First-principles data

compound & case & theory & remark & surface-normal component of the infrared intensity per cell [km/mol] \\
\hline
SiO2(101) (α-cristobalite, 4.9 single silanols/nm²) & band of the umbrella of CH3 bonded to C (one mode per cell) at the reacting site after the step O-H* + Si(nPr)(OMe)3 → O-Si(nPr)(OMe)2* + MeOH, 1.6 nm² supercell & r2SCAN+rVV10 & not checked against measurements; the product may have lower forms & 0.9 \\
otherwise H-covered Si(111) & band of the Si-H stretch of SiH bonded to three Si (one mode per cell) at the reacting site after the step GeH4(g) → GeH3* + H* (at two neighbouring top atoms (bare Si and bare Si)), 1.2 nm² cell & DFT-PBEsol & not checked against measurements; the product may have lower forms & 2.6 \\